Relaxed structures from a DFT study of Zn on Ga's site at the perfect screw dislocation in GaAs (F-43m)

They can include metastable forms and reference structures, such as a clean host or a free molecule. Learned potentials proposed many of the starting structures, and made any amorphous part.

The defect in the dipole's cell (As288Ga287Zn, charge -1), relaxed in r2SCAN:
576
Lattice="21.2493 -19.6576 2.0034 20.655 19.6576 -2.0062 0 0 16.0337" pbc="T T T"
Ga 30.105 10.236 -0.962
Ga 13.838 6.895 -0.674
As 13.839 9.347 -0.749
As 27.775 9.467 -0.731
Ga 16.154 10.178 -0.604
Ga 23.123 10.262 -0.558
As 16.153 12.631 -0.579
Ga 25.429 13.562 -0.59
As 18.511 6.124 -0.496
As 25.465 6.187 -0.535
Ga 20.822 6.965 -0.473
As 20.81 9.42 -0.526
As 23.115 12.719 -0.507
Ga 18.461 13.474 -0.485
As 23.183 2.884 -0.289
Ga 18.543 3.672 -0.343
As 18.441 15.927 -0.345
Ga 20.738 16.783 -0.307
As 14.189 -0.504 0.05
Ga 16.431 0.381 -0.031
Ga 23.256 0.434 -0.013
Ga 40.768 0.399 -0.007
As 20.664 19.232 -0.039
As 27.852 -0.4 0.076
Ga 5.791 0.484 0.109
As 25.705 -3.664 0.398
Ga 14.124 -2.954 0.39
As 5.688 2.924 0.384
Ga 35.972 3.585 0.429
Ga 28.025 -2.828 0.496
As 33.667 2.709 0.602
Ga 8.003 3.699 0.621
As 11.854 -3.882 0.698
As 8.008 6.164 0.735
As 30.405 -6.959 0.831
Ga 11.811 -6.297 0.778
Ga 31.287 6.944 0.913
As 10.332 9.406 0.981
As 31.287 9.405 0.989
As 9.459 -6.966 1.125
Ga 32.744 -6.219 1.131
Ga 10.328 6.946 1.063
As 32.749 -3.785 1.16
Ga 12.661 10.189 1.209
As 12.729 2.786 1.336
Ga 28.955 3.755 1.327
As 28.953 6.204 1.253
Ga 26.613 10.286 1.307
As 15.017 6.093 1.377
As 17.324 9.379 1.422
As 24.295 9.455 1.432
As 26.615 12.747 1.368
Ga 14.976 13.452 1.407
Ga 35.051 -2.94 1.514
Ga 7.043 -2.765 1.527
Ga 15.032 3.636 1.53
As 21.991 6.155 1.542
Ga 17.333 6.925 1.482
Ga 24.301 6.998 1.474
Ga 19.636 10.218 1.476
As 19.625 12.671 1.516
Ga 21.934 13.515 1.519
As 4.741 -3.636 1.582
As 26.655 2.916 1.625
As 10.716 -0.566 1.665
As 19.715 2.848 1.7
Ga 22.018 3.699 1.693
As 21.901 15.967 1.67
As 35.019 -0.502 1.844
Ga 37.297 0.348 1.949
Ga 12.949 0.372 1.927
As 17.506 -0.455 2.04
As 24.403 -0.397 2.046
Ga 2.283 0.437 2
Ga 19.8 0.401 1.997
Ga 26.68 0.473 1.986
As 6.963 -0.33 2.093
As 20.012 -16.811 2.287
Ga 22.309 -15.955 2.304
As 22.21 -3.691 2.304
Ga 17.573 -2.907 2.286
Ga 24.522 -2.848 2.349
As 22.282 -13.501 2.445
As 19.923 -6.99 2.448
As 15.271 -3.754 2.411
As 37.172 2.79 2.376
Ga 4.532 3.732 2.406
Ga 17.62 -12.753 2.494
Ga 24.592 -12.664 2.518
As 17.617 -10.291 2.546
As 24.589 -10.208 2.55
Ga 19.931 -9.448 2.496
Ga 15.279 -6.209 2.545
Ga 22.235 -6.146 2.453
As 15.306 -13.599 2.592
As 26.904 -6.913 2.606
As 29.243 -3.64 2.606
Ga 10.613 -2.913 2.617
Ga 26.902 -9.364 2.679
As 31.751 -0.478 2.655
As 9.177 3.016 2.723
Ga 12.964 -9.484 2.765
As 12.967 -7.032 2.778
Ga 29.234 -6.099 2.775
Ga 32.476 3.612 2.764
As 32.461 6.085 2.847
Ga 30.11 10.244 3.046
Ga 31.572 -2.864 3.082
Ga 9.079 0.611 3.069
As 11.522 6.113 3.137
As 33.909 -7.019 3.184
Ga 8.289 -6.098 3.192
Ga 11.525 3.646 3.233
As 30.117 2.979 3.349
Ga 13.84 6.924 3.337
Ga 27.784 7.001 3.295
As 13.831 9.384 3.258
As 27.782 9.46 3.278
As 8.316 -3.627 3.362
Ga 16.151 10.196 3.405
Ga 23.121 10.254 3.449
As 16.141 12.65 3.429
Ga 25.426 13.552 3.41
As 36.209 -3.757 3.53
As 18.505 6.111 3.511
As 25.467 6.186 3.475
Ga 20.817 6.956 3.534
As 20.808 9.412 3.481
As 23.113 12.709 3.497
Ga 18.452 13.484 3.524
Ga 3.545 -2.832 3.644
As 16.221 2.809 3.594
Ga 25.487 3.732 3.625
Ga 38.508 -2.912 3.672
Ga 29.982 0.585 3.735
As 23.186 2.883 3.719
Ga 18.533 3.656 3.666
As 18.423 15.937 3.663
Ga 20.723 16.788 3.704
As 38.454 -0.463 3.936
Ga 33.724 0.317 3.894
As 3.391 -0.393 3.985
As 20.971 -0.428 4.021
Ga 16.268 0.371 3.981
Ga 23.252 0.434 4.011
Ga 40.741 0.394 3.998
As 20.643 19.236 3.982
As 13.939 -0.483 4.078
As 27.819 -0.391 4.096
Ga 5.657 0.442 4.072
As 23.48 -16.771 4.286
Ga 18.817 -16.007 4.323
As 18.739 -3.732 4.303
Ga 21.041 -2.879 4.278
Ga 18.759 -6.187 4.446
As 25.702 -3.653 4.416
Ga 14.08 -2.928 4.396
As 5.711 2.91 4.394
Ga 35.951 3.588 4.447
As 18.797 -13.55 4.475
As 25.762 -13.471 4.529
Ga 21.107 -12.703 4.459
As 21.101 -10.246 4.502
Ga 23.415 -9.405 4.538
As 16.45 -7.03 4.533
As 23.408 -6.949 4.483
Ga 28.033 -2.843 4.528
Ga 14.135 -12.783 4.644
Ga 16.45 -9.487 4.568
Ga 25.724 -6.109 4.573
Ga 28.075 -12.647 4.7
As 14.138 -10.326 4.716
As 28.077 -10.194 4.706
As 11.746 -3.664 4.683
As 33.645 2.731 4.656
Ga 7.998 3.839 4.68
As 30.404 -6.946 4.842
Ga 11.759 -6.15 4.777
As 7.989 6.261 4.757
Ga 30.403 -9.402 4.93
Ga 31.278 6.932 4.925
As 10.336 9.428 4.987
As 31.284 9.397 4.992
As 9.45 -6.948 5.139
Ga 32.729 -6.16 5.136
Ga 10.334 6.969 5.068
As 32.715 -3.718 5.161
Ga 12.654 10.232 5.219
As 28.95 6.18 5.274
Ga 26.604 10.287 5.307
As 12.723 2.735 5.373
Ga 28.943 3.724 5.445
As 15.014 6.074 5.378
As 17.324 9.376 5.422
As 24.292 9.449 5.439
As 26.601 12.741 5.375
Ga 14.967 13.474 5.419
Ga 35.024 -2.924 5.522
Ga 7.062 -2.808 5.5
Ga 15.031 3.61 5.544
As 21.988 6.153 5.549
Ga 17.329 6.918 5.488
Ga 24.298 6.993 5.485
Ga 19.637 10.217 5.481
As 19.63 12.673 5.517
Ga 21.941 13.519 5.522
As 4.748 -3.653 5.58
Ga 9.045 0.558 5.675
As 19.714 2.847 5.704
As 26.632 2.915 5.651
Ga 22.017 3.699 5.7
As 21.914 15.974 5.667
As 34.963 -0.491 5.863
As 17.504 -0.465 5.984
As 6.837 -0.387 6.022
Ga 37.25 0.349 5.955
Ga 2.278 0.439 6.043
Ga 19.788 0.397 5.97
Ga 26.679 0.48 6.047
As 24.397 -0.393 6.059
Ga 12.854 0.33 6.141
As 20 -16.815 6.291
Ga 22.301 -15.964 6.308
As 22.206 -3.692 6.32
Ga 17.563 -2.913 6.279
As 15.263 -3.764 6.39
Ga 24.514 -2.842 6.368
As 37.167 2.791 6.383
Ga 4.528 3.731 6.387
As 22.283 -13.507 6.451
Ga 17.612 -12.753 6.503
Ga 24.594 -12.663 6.527
Ga 19.927 -9.449 6.507
As 19.921 -6.991 6.462
Ga 15.275 -6.219 6.538
Ga 22.233 -6.147 6.466
As 15.299 -13.599 6.611
As 17.614 -10.292 6.559
As 24.59 -10.208 6.557
As 26.907 -6.921 6.615
As 29.251 -3.63 6.63
Ga 12.957 -9.489 6.737
Ga 26.909 -9.379 6.684
As 12.958 -7.032 6.723
As 9.173 2.873 6.654
Ga 29.23 -6.089 6.785
Ga 10.612 -3.014 6.829
Ga 32.395 3.623 6.814
As 31.569 -0.377 6.884
As 32.451 6.095 6.865
Ga 31.572 -2.781 7.109
As 10.699 -0.589 7.088
As 11.508 6.108 7.136
Ga 30.104 10.235 7.052
As 33.89 -6.963 7.201
Ga 8.268 -6.107 7.21
Ga 11.482 3.646 7.206
As 13.836 9.361 7.239
Ga 13.837 6.905 7.329
Ga 27.767 7.03 7.286
As 27.771 9.476 7.277
As 8.274 -3.65 7.4
As 30.099 2.841 7.404
Ga 16.152 10.189 7.405
As 16.148 12.643 7.423
Ga 25.43 13.563 7.42
As 36.189 -3.735 7.545
As 18.513 6.121 7.518
As 25.462 6.184 7.484
Ga 20.823 6.963 7.543
As 20.812 9.418 7.488
Ga 23.125 10.261 7.456
As 23.117 12.718 7.505
Ga 18.458 13.48 7.524
Ga 3.561 -2.823 7.642
As 16.246 2.812 7.608
Ga 38.493 -2.905 7.684
As 23.174 2.884 7.732
Ga 18.544 3.669 7.673
Ga 25.48 3.728 7.66
As 18.435 15.933 7.656
Ga 20.735 16.784 7.701
As 38.406 -0.457 7.95
Ga 33.669 0.305 7.902
As 3.49 -0.38 7.995
As 20.921 -0.425 8.027
Ga 16.434 0.378 7.983
Ga 23.21 0.433 8.009
Ga 40.698 0.396 8.006
As 20.65 19.234 7.952
As 14.192 -0.506 8.064
As 27.802 -0.379 8.089
Ga 5.792 0.485 8.124
As 23.473 -16.768 8.295
Ga 18.812 -16.008 8.33
As 18.721 -3.725 8.31
Ga 21.024 -2.875 8.285
As 25.694 -3.665 8.428
Ga 14.124 -2.956 8.405
As 5.689 2.924 8.399
Ga 35.958 3.605 8.448
As 18.796 -13.552 8.48
As 25.764 -13.471 8.54
Ga 21.106 -12.707 8.462
As 21.101 -10.25 8.508
Ga 23.415 -9.408 8.547
As 16.436 -7.02 8.543
As 23.406 -6.955 8.492
Ga 18.748 -6.182 8.455
Ga 28.003 -2.807 8.515
Ga 30.052 0.485 8.518
Ga 16.44 -9.479 8.577
Ga 25.722 -6.116 8.58
As 33.659 2.741 8.647
Ga 8.004 3.698 8.636
Ga 14.121 -12.761 8.655
Ga 28.071 -12.627 8.744
As 14.12 -10.293 8.724
As 28.078 -10.178 8.732
As 11.855 -3.883 8.713
Ga 11.811 -6.299 8.792
As 8.009 6.163 8.75
Ga 30.41 -9.397 8.945
As 30.408 -6.934 8.853
Ga 31.281 6.958 8.933
As 10.336 9.403 8.993
As 31.289 9.417 9.007
As 9.459 -6.967 9.139
Ga 10.329 6.944 9.078
Ga 32.717 -6.11 9.174
As 32.7 -3.635 9.226
Ga 12.669 10.178 9.204
As 28.935 6.263 9.265
Ga 26.609 10.298 9.317
As 12.73 2.785 9.351
Ga 28.959 3.836 9.358
As 15.019 6.091 9.38
As 17.325 9.379 9.428
As 24.294 9.458 9.448
As 26.614 12.755 9.381
Ga 14.983 13.451 9.418
Ga 7.045 -2.766 9.54
Ga 15.034 3.634 9.54
Ga 17.333 6.924 9.493
Ga 24.3 7.001 9.492
Ga 19.637 10.218 9.488
As 19.627 12.672 9.524
Ga 21.936 13.515 9.53
As 4.743 -3.636 9.592
Ga 35.028 -2.912 9.563
As 21.989 6.156 9.56
As 10.72 -0.567 9.681
As 19.712 2.849 9.719
As 26.668 2.906 9.651
Ga 22.014 3.7 9.715
As 21.904 15.968 9.677
As 34.921 -0.466 9.886
Ga 12.953 0.371 9.942
Ga 2.275 0.437 10.003
Ga 19.791 0.402 10.02
Ga 26.617 0.436 10.022
Ga 37.231 0.374 9.987
As 17.501 -0.455 10.059
As 24.344 -0.397 10.057
As 6.967 -0.331 10.105
As 19.999 -16.812 10.298
Ga 22.301 -15.958 10.318
As 22.197 -3.695 10.322
Ga 17.571 -2.907 10.303
As 15.27 -3.753 10.427
Ga 24.5 -2.84 10.369
As 37.173 2.815 10.391
Ga 4.53 3.729 10.42
As 22.279 -13.503 10.459
Ga 17.619 -12.749 10.508
Ga 24.59 -12.664 10.534
Ga 19.929 -9.448 10.512
As 19.92 -6.991 10.465
Ga 22.23 -6.148 10.47
As 15.305 -13.586 10.61
As 17.616 -10.289 10.562
As 24.591 -10.206 10.566
As 26.912 -6.904 10.627
Ga 15.279 -6.208 10.56
As 29.269 -3.614 10.637
Ga 10.615 -2.913 10.632
Ga 26.905 -9.359 10.698
As 9.177 3.013 10.739
Ga 12.964 -9.479 10.779
As 12.968 -7.028 10.793
Ga 29.243 -6.083 10.798
Ga 32.479 3.657 10.768
As 32.475 6.12 10.867
Ga 30.012 0.639 11.029
Ga 9.081 0.609 11.085
Ga 30.112 10.256 11.063
As 33.923 -7.033 11.169
Ga 8.29 -6.095 11.207
Ga 11.525 3.642 11.248
As 11.524 6.107 11.151
Ga 31.601 -2.91 11.302
As 30.133 3.051 11.333
Ga 13.846 6.909 11.344
Ga 27.768 7.047 11.303
As 13.839 9.363 11.257
As 27.776 9.494 11.294
As 8.317 -3.625 11.378
Ga 16.156 10.185 11.415
As 16.154 12.638 11.434
Ga 25.426 13.552 11.428
As 36.231 -3.755 11.539
As 18.503 6.114 11.527
As 25.466 6.191 11.491
As 20.807 9.414 11.497
Ga 23.12 10.257 11.466
As 23.112 12.712 11.513
Ga 18.462 13.48 11.535
As 16.219 2.813 11.612
Ga 25.495 3.731 11.631
Ga 20.816 6.959 11.551
Ga 38.528 -2.907 11.682
Ga 3.548 -2.834 11.655
As 23.188 2.889 11.739
Ga 18.531 3.658 11.684
As 18.442 15.934 11.67
Ga 20.739 16.788 11.716
As 38.475 -0.455 11.926
As 3.391 -0.394 11.988
As 20.963 -0.424 12.046
As 27.914 -0.318 12.022
Ga 16.268 0.374 12.002
Ga 23.241 0.44 12.035
Ga 33.946 0.365 12.028
Ga 40.76 0.4 11.996
As 20.664 19.237 11.982
As 13.941 -0.481 12.097
Ga 5.657 0.439 12.081
As 23.477 -16.773 12.297
Ga 18.823 -16.001 12.338
As 18.738 -3.727 12.322
Ga 21.038 -2.875 12.298
As 31.726 -0.589 12.287
As 25.704 -3.638 12.426
Ga 14.082 -2.926 12.413
As 5.709 2.907 12.408
As 18.8 -13.544 12.489
As 25.758 -13.475 12.544
Ga 21.11 -12.7 12.474
As 21.104 -10.242 12.517
As 23.412 -6.943 12.498
Ga 18.761 -6.182 12.464
Ga 28.015 -2.767 12.496
Ga 35.995 3.63 12.465
Ga 16.457 -9.476 12.584
Ga 23.418 -9.4 12.554
As 16.453 -7.021 12.55
Ga 25.728 -6.097 12.587
As 33.698 2.782 12.649
Ga 14.145 -12.759 12.661
Ga 28.072 -12.655 12.715
As 14.146 -10.307 12.733
As 28.075 -10.204 12.722
As 11.747 -3.659 12.7
Ga 7.996 3.832 12.696
Ga 11.761 -6.144 12.794
As 7.985 6.252 12.773
Ga 30.402 -9.422 12.947
As 30.413 -6.969 12.859
Ga 31.288 6.956 12.935
As 10.338 9.408 13.004
As 31.29 9.416 13.01
Ga 10.332 6.954 13.084
As 9.451 -6.938 13.157
Ga 32.774 -6.309 13.171
As 32.824 -3.9 13.219
Ga 12.676 10.156 13.241
As 28.947 6.237 13.268
Ga 26.603 10.291 13.334
As 12.722 2.735 13.391
Ga 28.949 3.799 13.382
As 15.011 6.075 13.398
As 17.323 9.374 13.44
As 26.599 12.744 13.399
Ga 14.992 13.434 13.435
Ga 7.061 -2.808 13.517
Ga 17.327 6.917 13.505
Ga 24.298 6.997 13.498
As 24.29 9.453 13.458
Ga 19.637 10.217 13.499
As 19.63 12.673 13.535
Ga 21.941 13.52 13.541
As 4.747 -3.652 13.597
Ga 35.089 -2.96 13.559
Ga 15.029 3.612 13.563
As 21.988 6.157 13.568
Ga 9.042 0.556 13.691
As 19.713 2.85 13.723
As 26.66 2.921 13.652
Ga 22.017 3.702 13.716
As 21.915 15.975 13.688
As 35.167 -0.512 13.912
As 17.507 -0.459 14.008
As 6.832 -0.387 14.037
Ga 19.793 0.401 13.997
Ga 37.401 0.368 13.998
Ga 26.743 0.47 14.01
As 24.439 -0.382 14.057
Ga 2.294 0.438 14.051
Ga 12.852 0.331 14.159
As 20.009 -16.811 14.304
Ga 22.307 -15.962 14.323
As 22.213 -3.683 14.334
Ga 17.566 -2.907 14.299
As 15.266 -3.758 14.409
Ga 24.521 -2.83 14.379
As 37.201 2.801 14.398
Ga 4.53 3.728 14.403
As 22.284 -13.507 14.467
Ga 17.631 -12.735 14.52
Ga 24.594 -12.665 14.543
Ga 19.936 -9.439 14.523
As 19.928 -6.982 14.478
Ga 22.239 -6.139 14.48
As 15.32 -13.567 14.628
As 17.624 -10.277 14.576
As 24.586 -10.211 14.573
As 26.9 -6.934 14.627
Ga 15.28 -6.212 14.556
As 29.229 -3.662 14.616
Ga 26.905 -9.389 14.698
As 12.962 -7.022 14.741
As 9.17 2.87 14.672
Ga 12.964 -9.476 14.754
Ga 29.224 -6.118 14.795
Ga 10.611 -3.014 14.847
As 31.726 -0.645 14.811
Ga 32.483 3.662 14.784
As 32.477 6.124 14.872
Ga 31.593 -3.058 15.112
As 10.697 -0.589 15.106
As 33.936 -7.066 15.224
Ga 8.267 -6.104 15.23
Ga 11.479 3.643 15.225
As 11.506 6.104 15.157
As 30.153 2.994 15.313
Ga 27.777 7.017 15.312
As 8.272 -3.647 15.419
As 36.24 -3.776 15.566
Zn 29.896 0.65 15.571
As 16.244 2.817 15.629
Ga 25.485 3.732 15.641
Ga 38.533 -2.917 15.701
Ga 3.562 -2.824 15.662
Ga 33.837 0.287 15.868
As 38.507 -0.47 15.978
As 3.489 -0.38 16.015
As 20.953 -0.419 16.046
As 23.476 -16.769 16.312
Ga 18.839 -15.996 16.35
As 18.73 -3.719 16.327
Ga 21.035 -2.87 16.302
As 18.807 -13.542 16.498
Ga 21.115 -12.7 16.481
As 21.106 -10.245 16.525
As 23.409 -6.952 16.507
Ga 18.755 -6.175 16.472
As 25.762 -13.475 16.556
Ga 16.451 -9.469 16.595
Ga 23.418 -9.406 16.564
As 16.443 -7.012 16.56
Ga 25.724 -6.116 16.592
Ga 14.143 -12.738 16.673
As 14.131 -10.276 16.742
As 28.072 -10.189 16.748
Ga 28.068 -12.635 16.76
Ga 30.404 -9.415 16.958
